Simulation summary

phosphorus at the Σ7 (321)[-111] symmetric tilt grain boundary in body-centered cubic molybdenum, 0.93 nm² per solute atom
functional: r2SCAN
remark: this method missed its lab check
segregation energy from a substitutional site in bulk Mo (negative if bound) (most stable site): -1.67 eV